First-principles data

| crystal | symmetry | case | theory | calculated minimum vertical band gap [eV] | expt. |
|---|---|---|---|---|---|
| K2TaNbO6 | P4mm | +2% biaxial (001) strain at constant perpendicular cell length | GW (G0W0 from PBE) | 3.385 | - |
| bazirite (BaZrSi3O9) | - | - | r2SCAN meta-GGA | 5.304 | - |
| wurtzite AlAs | - | using the GaAs cell parameters | PBEsol0 | 3.220 | unstrained AlAs (F-43m): smallest direct gap = 3.01 eV (300 K) |
| Sn3CdO4 | Cm | - | rev-vdW-DF2 | 0.976 | - |
| InGa3Te2Se2 | P3m1 | -2.4% biaxial (0001) strain at constant perpendicular cell length | r2SCAN+D4 | 1.101 | - |
| alpha-SnO | P4/nmm | +2% biaxial (001) strain at constant perpendicular cell length | r2SCAN+rVV10 | 2.209 | unstrained SnO (P4/nmm): smallest direct gap = 2.27 eV |
| tetragonal PbTiO3 | P4mm | +1.5% uniaxial strain along [110] | GW (G0W0 from PBE) | 4.544 | - |
| HgInGaSe4 | Aem2 | at 1 GPa | HSE06@PBE | 1.136 | - |
| ScZnInO4 | R3m | +2% biaxial strain in the (0001) plane, other dimensions held | GGA-PBE | 1.560 | - |
| Cd2BiTaO6 | R-3 | (0001) plane strained biaxially by -2% | revPBE | 2.199 | - |
| Cu4PbP10 | R3m | - | DFT-LDA | 0.895 | - |
| Sb2AsClI2 | Pmc21 | - | HSE06@PBE | 1.173 | - |